Calculated properties

r²SCAN predicts that Th8N (Fm-3m) (no spin) has a crystal density of 11.73 g/cm^3, a cohesion energy of 6.11 eV per atom and a DOS(E_F) of 0.956 per eV per atom.
r²SCAN predicts that Sr3B8O13F4 (Cm) has a crystal density of 4.06 g/cm^3, an E_hull (compound itself excluded from the hull) of 6 meV/atom and a cohesion energy of 6.44 eV per atom.
r²SCAN predicts that Ti8In3O4Te8 (P4/mmm) has a crystal density of 5.44 g/cm^3, an E_hull (compound itself excluded from the hull) of 40 meV/atom, a cohesion energy of 4.64 eV per atom and a DOS(E_F) of 0.25 per eV per atom.
r²SCAN predicts that NpCu7LaBa16Te7O48 (Cmmm) has a crystal density of 6.83 g/cm^3, an E_hull (compound itself excluded from the hull) of 29 meV/atom, a cohesion energy of 4.92 eV per atom and a DOS(E_F) of 0.06 per eV per atom.
r²SCAN gives VS2 (I-4m2) a crystal density of 3.49 g/cm^3, an E_hull (compound itself excluded from the hull) of 63 meV/atom, a cohesion energy of 4.51 eV per atom and a DOS(E_F) of 0.37 per eV per atom.
r²SCAN predicts that Ti2Sc3Si3 (P6_3/mcm) has a crystal density of 3.68 g/cm^3, an E_hull (compound itself excluded from the hull) of 13 meV/atom, a cohesion energy of 5.23 eV per atom and a DOS(E_F) of 0.67 per eV per atom.
r²SCAN predicts that La4NaK3O8 (Pmm2) has a crystal density of 4.71 g/cm^3, an E_hull (compound itself excluded from the hull) of 36 meV/atom and a cohesion energy of 5.46 eV per atom.
r²SCAN+rVV10 predicts that Ba2PbTiO6 (Fm-3m) has a crystal density of 7.43 g/cm^3, an E_hull (compound itself excluded from the hull) of 2 meV/atom and a cohesion energy of 5.69 eV per atom.
HSEsol gives Zn16Ge15BiSb31Te (P1) a crystal density of 5.73 g/cm^3 and an E_hull (compound itself excluded from the hull) of 48 meV/atom.
PBEsol gives Ga4Au2NiGe2 (P-3m1) a crystal density of 9.18 g/cm^3, an E_hull (compound itself excluded from the hull) of 40 meV/atom and a DOS(E_F) of 0.39 per eV per atom.
r²SCAN+rVV10 gives Al2InAgAs2S2 (P-4m2) a crystal density of 4.41 g/cm^3, an E_hull (compound itself excluded from the hull) of 91 meV/atom and a cohesion energy of 3.82 eV per atom.
r²SCAN+rVV10 predicts that RaBa(O2)2 (P21/m) has a crystal density of 6.91 g/cm^3, an E_hull (compound itself excluded from the hull) of 25 meV/atom and a cohesion energy of 4.60 eV per atom.
r²SCAN gives NbCrC (P4/nmm) a crystal density of 7.19 g/cm^3, an E_hull (compound itself excluded from the hull) of 43 meV/atom, a cohesion energy of 6.23 eV per atom and a DOS(E_F) of 0.35 per eV per atom.
r²SCAN predicts that Re2Mo3Ba3RbCsO20 (C2) has a crystal density of 4.89 g/cm^3, an E_hull (compound itself excluded from the hull) of 25 meV/atom and a cohesion energy of 5.66 eV per atom.
r²SCAN+rVV10 gives In2PtO4 (P2_1/c) a crystal density of 9.33 g/cm^3, an E_hull (compound itself excluded from the hull) of 142 meV/atom and a cohesion energy of 4.67 eV per atom.
r²SCAN gives SnBa2SiAs4 (C2/c) a crystal density of 5.04 g/cm^3, an E_hull (compound itself excluded from the hull) of 5 meV/atom and a cohesion energy of 3.73 eV per atom.